1. scandium orthoaluminate in Pm-3m, #221: r²SCAN mean electron mass 0.65 m_e
2. Zn4Te3Se in P-43m, #215: r²SCAN mean electron mass 0.12 m_e
3. magnesium cadmium zinc telluride (MgCdZn3Te5) in R3m, #160: r²SCAN mean electron mass 0.12 m_e
4. Mg5S4Se in R3m, #160: HSE mean electron mass 0.25 m_e
5. cadmium indium lead chloride (CdIn2PbCl6) in R3, #146: LDA mean electron mass 0.45 m_e
6. CaZn3O4 in R-3m: mBJ mean electron mass 0.37 m_e
7. barium strontium zinc oxide (BaSr2Zn3O6) in C2, #5: r²SCAN mean electron mass 0.38 m_e
8. silver sodium indium iodide (Ag2NaInI4) in P2/m, #10: GGA-PBEsol mean electron mass 0.29 m_e
9. strontium trisulfide in P-421m, #113: GLLB-SC mean electron mass 0.70 m_e
10. Ga3TeSe2 in Cm, #8: HSE06+D3(BJ) mean electron mass 0.28 m_e
11. ScZn2SbS6 in R3, #146: SCAN+rVV10 (remark: doubtful) mean electron mass 0.69 m_e
12. Na2LiPO4 in I-42m, #121: AM05 mean electron mass 0.54 m_e
13. gallium orthoniobate in F-43m, #216: optB88-vdW mean electron mass 2.75 m_e
14. GaAl4N5 in Immm: GGA-PBEsol mean electron mass 0.52 m_e
15. yttrium gold oxide (YAuO2) in R-3m, #166: WC mean electron mass 0.39 m_e
16. SrZrSO6 in P312: GGA-PBEsol mean electron mass 0.60 m_e
17. SrMgZn2H7F in Amm2, #38: mBEEF mean electron mass 0.40 m_e
18. magnesium cadmium mercury sulfide (MgCd3Hg2S6) in P3m1, #156: r²SCAN mean electron mass 0.13 m_e
19. LaAgSeTe in R-3m, #166: GGA-PBEsol mean electron mass 0.35 m_e
20. Ca2SnSe2S in Imm2, #44: rSCAN mean electron mass 0.16 m_e
21. BaTa2O6 in P-31m: WC (remark: doubtful) mean electron mass 2.06 m_e
22. SiWO5 in C2/c, #15: GGA-PBEsol mean electron mass 1.01 m_e
23. strontium zinc phosphide (SrZn2P2) in P-3m1, #164, at a pressure of 6 GPa: GGA-PBEsol mean electron mass 0.32 m_e
24. barium hafnium sulfide in C2/m, #12: M11-L mean electron mass 0.41 m_e
25. K2PbSnAs2 in P3m1: TASK mean electron mass 0.15 m_e
26. indium gallium aluminum arsenide (InGa3Al4As8) in R3m, #160: LDA mean electron mass 0.05 m_e
27. Hf2TeSeS8 in P-1, #2: rVV10 mean electron mass 0.20 m_e
28. GeHfO3 in P21/m, #11: GGA-PBEsol (remark: doubtful) mean electron mass 0.84 m_e
29. potassium thallium sulfide (KTlS3) in Cmc21, #36: GGA-PBEsol mean electron mass 0.32 m_e
30. Cd3HgSe2STe in Cm: r²SCAN mean electron mass 0.07 m_e
31. Rb2SO2F4 in I4/mmm, #139: GGA-PBEsol mean electron mass 0.82 m_e
32. cesium potassium bromide (CsKBr2) in R-3m, #166: HSE mean electron mass 0.38 m_e